Simulation summary

formula & system & theory & result \\
\hline
gaseous O2⁻ & doublet, anion of: oxygen & ωB97X-D3(BJ) & zero-point energy 0.078 eV; harmonic wavenumber 1257 cm-1 \\
gaseous SeBr(NH2) & name: amidobromoselenium & ωB97X-D3(BJ) & zero-point energy 0.758 eV; lowest harmonic wavenumber 190 cm-1; highest harmonic wavenumber 3674 cm-1 \\
gaseous WF6(NHMe2)⁻ & doublet, in loosely held pieces, anion of: (dimethylamine)hexafluorotungsten & ωB97X-D3(BJ) & zero-point energy 2.889 eV \\
gaseous C2H4 & name: ethylene & ωB97X-D3(BJ) & zero-point energy 1.398 eV; lowest harmonic wavenumber 836 cm-1; highest harmonic wavenumber 3255 cm-1 \\